The reaction O-AlMe(OiPr)* + N2H4 → O-Al(OiPr)(NHNH2)* + CH4 (co-reactant's ligand exchange; following O-H* + AlMe2(OiPr) → O-AlMe(OiPr)* + CH4; the grafted Al is bonded to one O and one OH of the surface) on (101) face of α-cristobalite (SiO<sub>2</sub>) bearing 4.9 single silanols (≡Si–OH) per square nanometre (computational cell spanning 1.63 nm^2) was studied in r2SCAN+rVV10, where its H-C distance at the transition state (a bond that the reaction forms) equals 1.43 Å, its Al-N distance at the transition state (a bond that the reaction forms) equals 1.89 Å, its N-H distance at the transition state (a bond that the reaction breaks) equals 1.37 Å, its Al-C distance at the transition state (a bond that the reaction breaks) equals 2.12 Å and its lower bound on the transition state's imaginary frequency equals 1316 cm-1.